Computed values

Compound, Symmetry, System, Method, Result
strontium calcium germanide SrCa3Ge2, Pmc21, "(110)-oriented surface, 12.8 Å film", PET-OMat-S (machine-learned potential), surface energy per unit area 0.61 J m⁻²
Ga2GeO5 (001) surface, Cmcm, 14.4 Å film, HSE06 hybrid DFT, EA 3.61 eV
Pb4Cd2Se5Te, P-3m1, -, optB88-vdW, compression modulus 48 GPa
Hf5Ti2C3N4, R3m, "Zr_Hf (site 5 of 5), 6.67% Zr", r2SCAN meta-GGA, DOS near EF (about ±0.4 eV) 0.247 states/eV per atom